We ran optB88-vdW on Ge4SnS3Te2 (R3m) (keeping the Cd4SnS3Te2 lattice) and found that its calculated electronic band gap is 0.47 eV.

We ran DFT-PBEsol on MgCdZn2O4 (R3m) (under biaxial strain of +3% in the (11-20) plane, other dimensions fixed) and found that its calculated direct gap Eg,dir is 0.269 eV.

When LiGaGeSe4 (I-4) is calculated with MACE-MPA-0 (machine-learned potential), the lowest q = 0 optical phonon frequency ν_opt (minus sign if imaginary) is 64.41 1/cm.

When GdYO4 (Cm) is calculated with DFT-HSE06, the hole effective mass (harmonic mean over directions) is 1.281 mₑ and the maximum local spin moment is 6.842 μ_B.

When VCo5Al2 (R-3m) is calculated with HISS, the calculated electronic band gap is 0.00 eV.

We ran DFT-HSE06 on Ti3Si5Ge (C2) (uniaxially strained by -2.25% along [100], zero transverse strain) and found that its calculated electronic band gap is 0.00 eV.

When PuZn2 (P6/mmm) is calculated with DFT-PBEsol, the elastic stiffness constant C12 is 58.42 GPa, the elastic stiffness constant C13 is 43.98 GPa, the elastic stiffness constant C33 is 121.4 GPa, the elastic stiffness constant C44 is 48.14 GPa, the νH is 0.244 and the polycrystalline longitudinal sound velocity is 3.562 km s⁻¹.

When Rb2HCl (P4/mmm) is calculated with DFT-PBEsol, the bulk elastic modulus is 15 GPa.